Calculated properties

C$_6$H$_{20}$N$_2$S$_6$ [P2/c] by r²SCAN+rVV10 -> number of 2p electrons per carbon atom in filled states 3.1, centre of gravity of the occupied C 2p states with respect to the top of the valence band -6.50 eV, number of 1s electrons per hydrogen atom in filled states 0.6, centre of gravity of the occupied H 1s states with respect to the top of the valence band -6.33 eV, number of 2p electrons per nitrogen atom in filled states 2.6, centre of gravity of the occupied N 2p states with respect to the top of the valence band -7.73 eV
K2CrTe3O12 [C2/m] by r²SCAN -> volume per atom 14.0 A^3/atom